Simulation summary

With r2SCAN+rVV10, we obtain for Rh2MnSe4 in Fd-3m a volumetric mass density of 6.68 g cm⁻³, a formation energy with respect to competing phases of 14 meV/atom and a cohesive energy of 4.33 eV atom⁻¹.